Nb2CS2, 2D form; rev-vdW-DF2; near-Fermi-level density of states (DOS, window half-width ≈ 0.4 eV): 0.298 states/eV per atom
Pb2RbPBr2 in P-6m2, No. 187; PBE; calculated largest eigenvalue gap in the neighborhood of the Fermi level: 0.287 eV; calculated E_gap (HOMO-LUMO): 0.287 eV